First-principles data

Compound & Space group & System & Method & Remark & log₁₀[Φ/(atoms m⁻¹ s⁻¹)] at 100 °C & log₁₀[Φ/(atoms m⁻¹ s⁻¹)] at 400 °C & log₁₀[Φ/(atoms m⁻¹ s⁻¹)] at 800 °C \\
\hline
NbB$_{2}$ & P6/mmm & O$_{i}$ diffusion, fastest direction, in the (001) plane, at 1 bar O$_{2}$, assuming a dilute solution and no compound formation & r²SCAN+rVV10 + harmonic transition-state theory on rescaled r²SCAN geometries and vibrations & not checked against measurements; the real crystal is probably full of vacancies, unlike this ideal one & -17.4 & -1.9 & 5.3 \\
Ta & Im$\bar{3}$m & N$_{i}$ diffusion, p(N$_{2}$) = 1 bar, dilute-solution approximation, compound formation neglected & r²SCAN + harmonic transition-state theory & this method missed its lab check on diffusivities; beyond the dilute limit, so only a formal value & 37.4 & 28.8 & 24.9 \\
ZrC & Fm$\bar{3}$m & B$_{i}$ diffusion, p(B$_{2}$H$_{6}$) = p(H$_{2}$) = 1 bar, assuming a dilute solution and no compound formation & r²SCAN + harmonic transition-state theory & not checked against measurements & -11.2 & 6.1 & 14.2 \\
RuTi & Pm$\bar{3}$m & F$_{i}$ diffusion, p(F$_{2}$) = 1 bar, dilute-solution approximation, compound formation neglected & r²SCAN+rVV10 + harmonic transition-state theory on rescaled r²SCAN geometries and vibrations & not checked against measurements & 0.3 & 8.1 & 11.8 \\
WC & P$\bar{6}$m2 & Ar$_{i}$ diffusion, at rest Ar takes a site of C and pushes that atom out, in the fastest direction, nearly isotropic, under 1 bar of Ar, as if the solution stayed dilute and no compound formed & r²SCAN+rVV10 + harmonic transition-state theory on rescaled r²SCAN geometries and vibrations & not checked against measurements; the small cell strains the interstitial, raising its energy; the small cell strains the saddle, raising its energy & -247.2 & -130.2 & -75.9 \\
TiC & Fm$\bar{3}$m & N$_{i}$ diffusion, ground state N on a C site with the C atom pushed out, 1 bar each of NH$_{3}$ and H$_{2}$, dilute limit, no compound formation & r²SCAN + harmonic transition-state theory & not checked against measurements; the lowest interstitial has a host atom off its site, which may take a high barrier to reach; in the undisturbed crystal it would dissolve less, bind to vacancies much more strongly and perhaps move faster & -41.5 & -12.5 & 1.2 \\
Ir & Fm-3m & Ar migration by the interstitial mechanism, under 1 bar of Ar, as if the solution stayed dilute and no compound formed & PBEsol + harmonic transition-state theory on rescaled r²SCAN geometries and vibrations & not checked against measurements; the small cell strains the interstitial, raising its energy; the small cell strains the saddle, raising its energy & -207.6 & -108.2 & -62.0 \\
TaN & P$\bar{6}$m2 & Br$_{i}$ diffusion, Br on the N site with that atom kicked out in the ground state, along the fastest diffusion direction, [001], at 1 bar Br$_{2}$, assuming a dilute solution and no compound formation & r²SCAN+rVV10 + harmonic transition-state theory on rescaled r²SCAN geometries and vibrations & not checked against measurements; the small cell strains the interstitial, raising its energy; the small cell strains the saddle, raising its energy; a lower path may have been missed; reaching this path from the most stable site may cost more & -214.3 & -111.2 & -63.4 \\
IrSi & Pnma & S$_{i}$ diffusion, S kicks out Si and occupies its site en route, parallel to [001], the direction of fastest transport, in 1 bar H$_{2}$S + 1 bar H$_{2}$, dilute-solution approximation, ignoring compound precipitation & PBEsol + harmonic transition-state theory on rescaled r²SCAN geometries and vibrations & not checked against measurements; one saddle of the network is mostly a move of host atoms, with an assumed prefactor & -43.4 & -15.3 & -2.2 \\
MoN & Pnma & S$_{i}$ diffusion, kick-out configuration with S in place of N at the energy minimum, transport along the fastest axis [010], H$_{2}$S/H$_{2}$ atmosphere with 1 bar of each gas, hypothetical dilute solution with no compound forming & r²SCAN+rVV10 + harmonic transition-state theory on rescaled r²SCAN geometries and vibrations & not checked against measurements; the defect's cell may have distorted, which slightly raises its energy; the small cell strains the interstitial, raising its energy; the barrier along one axis is at rougher settings; a lower path may have been missed & -98.2 & -45.9 & -21.5 \\
Ni$_{3}$Al & Pm$\bar{3}$m & Cl$_{i}$ diffusion, p(Cl$_{2}$) = 1 bar, dilute-solution approximation, compound formation neglected & r²SCAN+rVV10 + harmonic transition-state theory on rescaled r²SCAN geometries and vibrations & not checked against measurements; run without spin, though r2SCAN would give the crystal moments; the small cell strains the interstitial, raising its energy; the small cell strains the saddle, raising its energy & -52.6 & -21.1 & -6.5 \\
RuSi & Pm$\bar{3}$m & I$_{i}$ diffusion, ground state I on a Si site with the Si atom pushed out, 1 bar each of HI and H$_{2}$, dilute limit, no compound formation & RPBE + harmonic transition-state theory on rescaled r²SCAN geometries and vibrations & not checked against measurements; the small cell strains the interstitial, raising its energy; the small cell strains the saddle, raising its energy; one saddle of the network is mostly a move of host atoms, with an assumed prefactor & -163.8 & -83.3 & -45.9 \\
NbC & Fm$\bar{3}$m & Cl$_{i}$ diffusion, Cl_C at rest (C ejected), p(Cl$_{2}$) = 1 bar, infinite dilution, compound formation suppressed & r²SCAN+rVV10 + harmonic transition-state theory on rescaled r²SCAN geometries and vibrations & not checked against measurements; the defect's cell may have distorted, which slightly raises its energy; the small cell strains the interstitial, raising its energy; the small cell strains the saddle, raising its energy; a lower path may have been missed; reaching this path from the most stable site may cost more & -127.5 & -62.9 & -32.9 \\
TiAl$_{3}$ & I4/mmm & Br$_{i}$ diffusion, ground state Br_Al with the Al atom pushed out, fast direction lying in (001), p(HBr) = p(H$_{2}$) = 1 bar, infinite dilution, compound formation suppressed & r²SCAN + harmonic transition-state theory & not checked against measurements; one saddle of the network is mostly a move of host atoms, with an assumed prefactor & -69.2 & -30.9 & -13.0 \\